Simulation summary

- MnNbC2 (space group P6_3/mmc, no. 194): PBEsol volume 9 Å³ per atom